Computed values

Compound, Space group, Case, Functional, Result
AlN, F-43m, "Co substituting for Al, 3.7% Co", HSE06, computed energy gap between occupied and unoccupied states 2.141 eV; net μ_spin per cell 4 Bohr magnetons; maximum spin magnetic moment on a single atom 2.930 Bohr magnetons
NbOBr3, P-421m, "Cl substituting for Br (1-fold site), 1 in 24", HSE06+D3, computed width of the largest electronic gap close to EF 3.144 eV; computed energy gap between occupied and unoccupied states 3.144 eV